Simulation summary

SiC (silicon carbide) (P4$_2$/mnm), (001) biaxial strain, ε = +1.6%
functional: EDIP (force field)
energy relative to the unstrained cell: 6.698 meV/atom
mean in-plane stress, positive in tension: 5.959 GPa

PdTiGe (P$\bar{6}$2m), uniaxial [11$\bar{2}$0] strain of +0.5%
functional: PET-OMat-S (machine-learned potential)
energy relative to the unstrained cell: 0.122 meV/atom
uniaxial stress, positive in tension: 0.550 GPa

NbO (niobium monoxide) (Pm$\bar{3}$m), uniaxial [111] strain of +0.5%
functional: PET-OMat-S (machine-learned potential)
energy relative to the unstrained cell: 0.275 meV/atom
uniaxial stress, positive in tension: 1.322 GPa

graphite (carbon) (P6$_3$/mmc), uniaxial [1$\bar{1}$00] strain of -1%
functional: vdW-DF3-opt1
energy relative to the unstrained cell: 3.106 meV/atom
uniaxial stress, positive in tension: -10.64 GPa

SnGaAlI$_6$ (R3), uniaxial [1$\bar{1}$00] strain of -0.5%
functional: rVV10
energy relative to the unstrained cell: 0.061 meV/atom
uniaxial stress, positive in tension: -0.097 GPa

Cd2SeTe (P-4m2), -2.25% uniaxial strain along [001], other dimensions held
functional: Stillinger-Weber (force field)
energy relative to the unstrained cell: 3.640 meV/atom
uniaxial stress, positive in tension: -1.713 GPa

YVO$_4$ (yttrium orthovanadate) (I4$_1$/amd), uniaxial [001] strain of +1%
functional: PET-OMAD-S (machine-learned potential)
energy relative to the unstrained cell: 1.017 meV/atom
uniaxial stress, positive in tension: 2.450 GPa

ZnCd$_5$SSe$_5$ (R3), (0001) biaxial strain, ε = +1%
functional: Stillinger-Weber (force field)
energy relative to the unstrained cell: 1.924 meV/atom
mean in-plane stress, positive in tension: 1.162 GPa

orthorhombic AgCNS (Pnnm), under biaxial strain of -3% in the (001) plane, other dimensions fixed
functional: r²SCAN
energy relative to the unstrained cell: 7.134 meV/atom
mean in-plane stress, positive in tension: -2.084 GPa

monoclinic AlGaIn₂Se₄ (#5), +4.5% (001) biaxial strain
functional: r²SCAN
energy relative to the unstrained cell: 2.251 meV/atom

orthorhombic silicon disulfide, uniaxial [010] strain of -1.5%
functional: SevenNet-l3i5+D3(BJ) (machine-learned potential)
energy relative to the unstrained cell: 0.173 meV/atom
uniaxial stress, positive in tension: -0.157 GPa

Ag$_4$Au$_3$ (Immm), uniaxially strained by +3.6% along [010], zero transverse strain
functional: MACE-MPA-0 (machine-learned potential)
energy relative to the unstrained cell: 8.009 meV/atom
uniaxial stress, positive in tension: 3.772 GPa

cubic boron arsenide, uniaxially strained by +2% along [001], zero transverse strain
functional: r²SCAN
energy relative to the unstrained cell: 4.805 meV/atom
uniaxial stress, positive in tension: 5.663 GPa

Ti6O (P-31m), +2% biaxial strain in the (11-20) plane, other dimensions held
functional: GFN1-xTB (tight binding)
energy relative to the unstrained cell: 16.86 meV/atom
mean in-plane stress, positive in tension: 6.578 GPa

Zn$_2$MgS$_3$ (I$\bar{4}$m2), sheared by +1.5% between the [001] and [110] axes
functional: r²SCAN
energy relative to the unstrained cell: 0.581 meV/atom
shear stress: 0.608 GPa

CuAu-type copper indium sulfide, under biaxial strain of +1% in the (001) plane, other dimensions fixed
functional: r2SCAN+D3(BJ)
energy relative to the unstrained cell: 1.703 meV/atom
mean in-plane stress, positive in tension: 1.607 GPa